crystal & system & method & remark & total energy of the two-hydroxyl configuration minus that of the molecular configuration [eV] \\
\hline
one H₂O added to a-In-Zn-O (In:Zn = 2:1), either as a molecule or as 2 OH & at a site beside a void where it rests at charge 0 as two hydroxyls, with O bonded to In at 2.26 Å, In at 2.27 Å, In at 2.31 Å, and O bonded to Zn at 1.99 Å, In at 2.18 Å, Zn at 2.25 Å & HISS & a learned potential made the glass; not checked against measurements, and a related check on crystals missed; one site in one model & -0.94 \\
one added water molecule (whole or as two hydroxyls) in amorphous Ga-Zn oxide (Ga:Zn = 2:1) & at a site beside a void where it rests at charge 0 as a whole molecule, with O bonded to Zn at 2.05 Å & r²SCAN & a learned potential made the glass; not checked against measurements, and a related check on crystals missed; one site in one model & 0.21 \\